First-principles data

| compound | symmetry | system | theory | remark | result |
|---|---|---|---|---|---|
| Si(110), with one H on each top Si atom | - | etch step (*Si)(*SiH)2Si• + COF2(g) → (*Si)(*SiH)2SiF + COF(g) (the dangling bond taking F from COF2), 1.25 nm² cell | transition-state theory on RPBE//r²SCAN+rVV10 | r2SCAN+rVV10 missed its lab check on barriers; semilocal DFT tends to lower or remove radicals' barriers | log10 of the rate of crossing the barrier in s⁻¹ (from the gas at 1 Torr, per free site, 25 °C) -16.6; log10 of the rate of crossing the barrier in s⁻¹ (from the gas at 1 Torr, per free site, 250 °C) -8.3; log10 of the rate of crossing the barrier in s⁻¹ (from the gas at 1 Torr, per free site, 600 °C) -3.6 |
| clean (10-10) surface of GaN | - | C atom (in C6H16NSi; bonded to 3 H and C; C-C 1.54 Å; one of 3 alike) of reacted SiH3(NiPr2) (split into C6H16NSi (on Ga and N) and H (on Ga)), coverage = 1.01/nm2 | r²SCAN ΔSCF on r²SCAN+rVV10 geometries | not checked against measurements; other products may be lower | core-level C 1s binding-energy shift (relative to C bonded to 3 H and C in gaseous SiH3(NiPr2)) 0.19 eV; initial-state part of the C 1s shift (relative to C bonded to 3 H and C in gaseous SiH3(NiPr2)) 1.29 eV; final-state (screening) part of the C 1s shift (relative to C bonded to 3 H and C in gaseous SiH3(NiPr2)) -1.10 eV |
| OH-terminated α-cristobalite SiO2(101) with 4.9 OH nm⁻² as single silanols | - | reaction O-AlMe(OiPr)* + N2O → O-Al(OMe)(OiPr)* + N2 (oxidant's insertion; following O-H* + AlMe2(OiPr) → O-AlMe(OiPr)* + CH4; the grafted Al is bonded to one O and one OH of the surface), calculated in a cell of 1.63 square nanometers | r²SCAN+rVV10 | not checked against measurements | activation barrier (from the adsorbed state) 1.76 eV; transition-state energy (relative to the separated reactants) 1.46 eV; reverse barrier (from the adsorbed products) 4.71 eV; overall barrier (largest rise from any state to a later one, desorption included) 1.76 eV |
| the reaction MoCp2Cl2* + Zn* → MoCp2Cl* + ZnCl* on Mo(110) | - | - | optB88-vdW//rev-vdW-DF2 | the same calculation in rev-vdW-DF2 missed its lab check; the barrier may be far too high, as the path may not begin at the reactant's lowest pose; DFT didn't follow the whole path | activation barrier from the separately adsorbed reactants 1.62 eV |
| amorphous multicomponent oxide with In, Ga and Zn cations in a mole ratio of 1:1:4 | - | O atom (bonded to 1 In and 3 Zn at 1.95 to 2.21 Å), sample 6, generated by quenching, no defect introduced | HSE06 on r²SCAN geometries | such values missed their lab check; a learned potential made the glass | quadrupole coupling C_Q of ¹⁷O -1.94 MHz |
| ligand-exchange pathway from InF3 + GeH4 to InHF2 + GeH3F in the gas phase | - | - | ωB97X-D3(BJ) | - | In-F distance (reacting bond in the first reactant) 1.92 Å; In-F Mayer bond order (reacting bond in the first reactant) 0.91; Hirshfeld charge on the In in the first reactant 0.99 e; Ge-H distance (reacting bond in the second reactant) 1.53 Å; Ge-H Mayer bond order (reacting bond in the second reactant) 0.96; Hirshfeld charge on the Ge in the second reactant 0.24 e |
| the gas-phase dissociative ionization e⁻ + Pt(OH)(Me-amd) → Pt(Me-amd)⁺ + OH + 2 e⁻ | - | Me-amd: N,N'-dimethylacetamidinato | ωB97M-V//ωB97X-D3(BJ) | not checked against measurements | thermochemical threshold energy at 0 K 10.34 eV |
| clean Si(001)-2×1, strained by +1.5% in its plane | - | reaction Ga (second layer) + Si (top layer) → Ga (top layer) + Si (second layer) (direct exchange between the top two layers; the two bonded atoms swap places directly, with no adatom or vacancy to help), 2.44 nm² cell | rev-vdW-DF2//r²SCAN+rVV10 | not checked against measurements; a bare dimer is flat rather than buckled in some state; on this stretched face a flat dimer may be lower | reverse barrier (largest rise from a minimum to a saddle) 1.66 eV |
| HfO2 | Pca21 | F–N complex (F_O–N_O), charge -1, spin 1/2, on the O site with 3 Hf at a mean 2.10 Å and the O site with 4 Hf at a mean 2.18 Å, about C1 symmetry, nucleus: Hf with 6 O at 2.07 to 2.42 Å and 1 F at 2.15 Å, with the most spin | r²SCAN on HSE06 geometries | hardly checked against measurements for such a metal; this charge is never the stable one; the electron may be partly the host's own; the orbital term is left out, and may be large; the isotropic part lacks core polarization | isotropic ¹⁷⁷Hf hyperfine coupling a -12.9 MHz; axial ¹⁷⁷Hf hyperfine coupling b (A∥ = a + 2b) 5.11 MHz |
| scission of surface-bound Ru(CO)2 into surface-bound Ru(CO) and CO on the Al/Ru termination of RuAl(110) | - | - | harmonic transition-state theory on rev-vdW-DF2 | this method missed its lab check on barriers | log10 of the forward rate constant in s⁻¹ (200 °C) 9.3; log10 of the forward rate constant in s⁻¹ (300 °C) 10.0; log10 of the forward rate constant in s⁻¹ (400 °C) 10.5; log10 of the backward rate constant in s⁻¹ (300 °C, per site at unit coverages) 12.1 |
| Al(CH3CH(CH2)CH3)2Cp/NiAl(100) (Al-terminated) | - | - | rev-vdW-DF2 | this method missed its lab check on binding energies; a bond is so stretched that an adsorbate may be little more than its pieces; an adsorbate's ring lies on the surface, and has nearly left its metal | harmonic free energy of adsorption at 10 Pa (200 °C) -1.42 eV; harmonic free energy of adsorption at 10 Pa (300 °C) -1.08 eV; harmonic free energy of adsorption at 10 Pa (400 °C) -0.75 eV |
| amorphous La2Hf2O7 | - | reaction La-O + HF → La-F + H-O of one molecule with one La-O bond, at one 2.39 Å bond picked for a low transition state, with the attacked La bonded to 8 O, and the leaving O to 1 Hf and 2 La at angles of 100° and 115° to the bond | PBE0-D3(BJ) on r²SCAN+rVV10 geometries | a learned potential made the glass; the molecule falls apart with no barrier; the attacked bond doesn't fully break | theoretical gap of the cell at Γ (in the product) 5.85 eV |